Simulation summary

r2SCAN+rVV10 shifted to the HSE06 gap predicts that Ti(HPO4)2·H2O (P21/c) has a refractive index n for 589 nm light polarised normal to (001) of 1.74, a refractive index n_a at 589 nm of 1.79 and a refractive index along the b axis at 589 nm of 1.80.
r2SCAN+U shifted to the HSE06 gap gives HgCdNiF6 (#163) a real part of the refractive index at 589 nm with the electric field perpendicular to c of 1.67 and a refractive index at 589 nm for light polarized along c of 1.62.
r2SCAN shifted to the HSE06 gap+SOC predicts that FrSbF6 (#148) has a real part of the refractive index at 589 nm with the electric field perpendicular to c of 1.46 and a refractive index at 589 nm for light polarized along c of 1.47.
r2SCAN+rVV10 shifted to the HSE06 gap predicts that C10H22N2O4Zn (#15) has a refractive index along the b axis at 589 nm of 1.57, an index of refraction at 589 nm along a principal axis tilted 39° from a of 1.58 and an index of refraction at 589 nm for light polarized 32° from the c-axis of 1.63.